ordered TlCl₀.₅I₀.₅ (Amm2, no. 38), sheet, 2 ML | HSE06@PBE (remark: doubtful) | E_vac − E_CBM: 2.99 eV
monoclinic HfO2 (P21/c), (010) surface, 10.3 Å film | RPBE | E_vac − E_CBM: 1.85 eV [expt.: HfO2 (phase not stated): electron affinity 2.5 eV]
c-Si, (110)-oriented surface, 9.6 Å film with H-terminated surfaces | DFT (LDA) | E_vac − E_CBM: 3.87 eV
In2Sb2Te3Se3, sheet | DFT-HSE06 (remark: doubtful) | E_vac − E_CBM: 4.77 eV
PbCdSSe (R3m, no. 160), (112̄0)-oriented surface, 8.2-Å-thick slab | HSE03 | E_vac − E_CBM: 3.42 eV
Ge2SSe, neutral S vacancy in a sheet, 36-atom cell | DFT-PBEsol | E_vac − E_CBM: 3.85 eV
SrCu₂O₃ (Pmmn, no. 59), (100)-oriented surface, 4.0-Å-thick slab | DFT-PBE | E_vac − E_CBM: 4.45 eV
LaNbO4 (I41/a), (001) surface, 14.7 Å film | DFT-PBEsol | E_vac − E_CBM: 2.95 eV
alpha-PbO (P4/nmm, no. 129), sheet, 2 ML | DFT-PBEsol | E_vac − E_CBM: 2.29 eV
GeSi₂ (C2/m, no. 12), (001)-oriented surface, 3.8 Å film with H-terminated surfaces | HSE06@PBE | E_vac − E_CBM: 2.69 eV
2H-SiC (P6₃mc, no. 186), (101̄0)-oriented surface, 10.7 Å film with H-terminated surfaces | DFT-r2SCAN | E_vac − E_CBM: 1.98 eV
B1 PbS, (001)-oriented surface, 14.8-Å-thick slab | HSE06@PBE | E_vac − E_CBM: 3.35 eV [expt.: PbS (Fm-3m): electron affinity 4.6 eV (300 K)]
ordered Ge₀.₄Si₀.₆ (C2/m, no. 12), (001)-oriented surface, 5.4 Å film with H-terminated surfaces | HSE06@PBE | E_vac − E_CBM: 2.75 eV
PbSn₃O₄ (P4mm, no. 99), sheet, number of layers: 1 | PBE+D3(BJ) (remark: doubtful) | E_vac − E_CBM: 1.98 eV
SnGeSi₄ (Imm2, no. 44), (010)-oriented surface, 6.1 Å film with H-terminated surfaces | DFT-PBE | E_vac − E_CBM: 3.52 eV
BiSbSe₃, sheet | HSE06@PBE | E_vac − E_CBM: 4.77 eV
ordered In₀.₅Ga₀.₅Sb (P3m1, no. 156), (112̄0)-oriented surface, 6.7-Å-thick slab | DFT-PBE | E_vac − E_CBM: 4.21 eV
cubic CdTe, (110)-oriented surface, 11.5-Å-thick slab | DFT-PBE | E_vac − E_CBM: 3.84 eV [expt.: CdTe (cubic, F-43m): electron affinity 4.28 eV]
SnBiSbTe4 (R3m), sheet, 2 layers | DFT (LDA) (remark: doubtful) | E_vac − E_CBM: 4.61 eV
wurtzite ZnSe (P63mc), (10-10) surface, 10.3 Å film | DFT-PBEsol | E_vac − E_CBM: 3.95 eV [expt.: ZnSe (cubic, F-43m): electron affinity 4.09 eV]
rock-salt PbSe, (001)-oriented surface, 9.3-Å-thick slab | WC | E_vac − E_CBM: 3.79 eV [expt.: PbSe (Fm-3m): electron affinity 4.2 eV]
InN, (10-10) film, about 12 Å thick | HSE06@PBE | E_vac − E_CBM: 5.13 eV
LiVOS (R3m, no. 160), (112̄0)-oriented surface, 4.4-Å-thick slab | DFT-PBEsol (remark: doubtful: the cells may differ in a second way, such as a distortion that only some of them made, so their differences needn't come from the stated change) | E_vac − E_CBM: 3.32 eV
Al₃In₂GaTe₃Se₃, sheet | revPBE (remark: doubtful) | E_vac − E_CBM: 3.12 eV
CdSe, (10-10) film, ~15 Å thick, outermost Se replaced by Te | DFT-PBEsol | E_vac − E_CBM: 4.51 eV
GaAlPSb (R3m), (11-20) surface, 4.2 Å film | DFT-r2SCAN | E_vac − E_CBM: 3.66 eV
KSb (P2₁/c, no. 14), (010)-oriented surface, 10.6-Å-thick slab | DFT-PBE | E_vac − E_CBM: 3.08 eV
GaS (P63mc), sheet, 2 layers | RPBE+D3 | E_vac − E_CBM: 3.50 eV
RbPb₂AsBr₂ (P6̄m2, no. 187), (112̄0)-oriented surface, 6.4-Å-thick slab | DFT-r2SCAN | E_vac − E_CBM: 3.77 eV
TiSiO₄ (Cmmm, no. 65), (010)-oriented surface, 12.7-Å-thick slab | rSCAN | E_vac − E_CBM: 6.68 eV
Al3AsSb2 (Imm2), (010) surface, 12.7 Å film | DFT (LDA) | E_vac − E_CBM: 4.50 eV
ordered ZnS₀.₇₅Se₀.₂₅ (P3m1, no. 156), (112̄0)-oriented surface, 5.7-Å-thick slab | DFT (LDA) | E_vac − E_CBM: 3.69 eV